First-principles data

Crystal  Space group  Case  experiment  Functional  Remark  Work function φ [eV]
Co  P6/mmm  (0001) surface, 10.4 Å film  Co (P63/mmc): work function = 5.2 eV (single crystal, (0001) face, angle-resolved photoemission)  HSE  doubtful: the cells may be in different spin or electronic states, so their differences needn't come from the stated change  4.19
VNiGe  P21/m, no. 11  (0 1 0) surface plane, thickness t = 6.1 Å  -  GGA-PBEsol  -  4.72
Ni2Si  Fm-3m  (111) surface, 9.1 Å film  Ni2Si (Pnma): work function = 4.94 eV  GGA-PBEsol  -  4.69
Ni2Se3  R-3c, no. 167  (10-11) surface plane, thickness t = 7.5 Å  -  r²SCAN+rVV10  -  5.41
W3GeSi5  I4mm, no. 107  (1 1 0) surface plane, thickness t = 4.6 Å  -  GGA-PBEsol  -  4.53
Ti2Te2P  R-3m  sheet, 1 layer  -  r²SCAN+D3(BJ)  -  5.01
ZrCoPt2  -  (100) film, about 8 Å thick ({110} on the underlying tetragonal axes), with Ni for the outermost Co  -  r²SCAN  doubtful  4.38
W7Ni6  R-3m, no. 166  (10-11) surface plane, thickness t = 8.1 Å  -  HSE  -  4.64
Ti3Ir2Zn3  P-62m  (10-10) surface, 6.0 Å film  -  r²SCAN  -  4.12
Fr2Ni3Te4  Fmmm, no. 69  (1 1 0) surface plane, thickness t = 11.4 Å  -  GGA-PBEsol  -  3.24
Au4InGa2  R-3m  (10-11) surface, 3.6 Å film  -  HSE  -  4.40
Sc4TiO4Se4  C2/m  (001) surface, 16.2 Å film  -  HSE  -  5.18
MgTaN2  I41/amd, no. 141  (1 0 1) surface plane, thickness t = 11.5 Å  -  rev-vdW-DF2  -  3.27
Ag5Te2Se  C2/c, no. 15  (0 1 0) surface plane, thickness t = 13.4 Å  -  HSE  -  5.50
FeIr3Ga2  P4/mmm, no. 123  (1 0 1) surface plane, thickness t = 8.5 Å  -  optB88-vdW  -  4.44
VNiSi  Pnma, no. 62  (0 1 0) surface plane, thickness t = 5.3 Å  -  GGA-PBEsol  doubtful  4.69
La3RhSe2  -  (001) film, about 9 Å thick (on the ordered crystal's own axes), with S for the outermost Se  -  BEEF-vdW  -  2.69
HfZr5N5  C2/m  (100) surface, 4.8 Å film  -  r²SCAN+SOC  -  2.93
Cr2As  P4/nmm, no. 129  (1 0 0) surface plane, thickness t = 5.2 Å  -  PBEsol+SOC  doubtful  4.23
Ir2ZnAl  Fm-3m, no. 225  (1 1 0) surface plane, thickness t = 12.7 Å  -  r²SCAN-L  -  4.94
Co2Ni3  R-3m, no. 166  (0001) surface plane, thickness t = 10.0 Å  -  r²SCAN  -  4.77
CuSn4  P4/nbm, no. 125  (1 0 1) surface plane, thickness t = 8.6 Å  -  r²SCAN  -  4.11
Sc2Ni3Si  P63/mmc, no. 194  (10-10) surface plane, thickness t = 12.8 Å  -  r²SCAN  -  3.67
CaMgLaAg  P4mm, no. 99  (1 1 0) surface plane, thickness t = 10.6 Å  -  HSE  -  3.01
MoIrAl  -  (001)-oriented film, ~11 Å thick ({10-10} of the parent hexagonal lattice), outermost Al replaced by Ru  -  HSE  doubtful  4.95
Ni3Sn2Sb  Cmcm, no. 63  (1 1 0) surface plane, thickness t = 17.7 Å  -  HSEsol  -  4.71
ScPd5Ag2  -  (100)-oriented film, approximately 8 Å in thickness, {110}-oriented in the parent tetragonal frame, copper in place of the outermost silver  -  HSE  -  4.55
NiPt  P3m1, no. 156  (11-20) surface plane, thickness t = 8.0 Å  -  GGA-PBEsol  -  5.09
CaZn3Ga  I4mm  (100) surface, 8.3 Å film  -  HISS  -  3.37
Ni4Au2Sn7  -  (001)-oriented film, thickness: approx. 8 Å, indexing: ordered cell, substitution: Pb for outermost Sn  -  HSEsol  -  4.61
Ti2PdSi2  P4/mbm, no. 127  (1 0 0) surface plane, thickness t = 9.3 Å  -  r²SCAN+SOC  -  3.74
PdNiIn2Bi  P3m1, no. 156  (11-20) surface plane, thickness t = 4.5 Å  -  GGA-PBEsol  -  4.22